S4 V1 Zr1 in No. 164
functional: PBE
net spin moment: 0.17 μ_B/atom

sodium nickelate in No. 194
functional: PBEsol
net spin moment: 0.24 μ_B/atom

Au1 Cr2 O4 in No. 227
functional: PBE+U
net spin moment: 0.71 μ_B/atom

O4 Ti1 V1 in No. 119, starting from the I-4m2 structure
functional: WC
net spin moment: 0.17 μ_B/atom

CdMnO2 in R-3m, +1.5% biaxial strain in the (0001) plane
functional: PBE
remark: not the ground state
net spin moment: 1.24 μ_B/atom

O7 Re2 Zn2 in No. 227
functional: PBEsol
net spin moment: 0.12 μ_B/atom

Cr1 N2 Nb1 in No. 123, +3% [100] uniaxial strain, lateral dimensions fixed
functional: r2SCAN
net spin moment: 0.67 μ_B/atom

CsLiCoF4 in P4/mmm
functional: HSE03
net spin moment: 0.00 μ_B/atom